Calculations on AlIn<sub>5</sub>PAs<sub>5</sub> (space group Pm) with HSEsol (remark: doubtful: it includes the strain energy of another functional's geometry) yield an excess enthalpy over a mechanical mixture of Pm In<sub>6</sub>PAs<sub>5</sub> and Pm Al<sub>6</sub>PAs<sub>5</sub> of 11.03 meV/atom.